At the PBEsol level, TaTi2C3 (P-3m1) shows a bulk resistivity × MFP, c direction of 11.26 10⁻¹⁶ Ω m².

At the PBEsol level, TiAl3-type TaGa3 shows a bulk resistivity × MFP, c direction of 31.00 10⁻¹⁶ Ω m².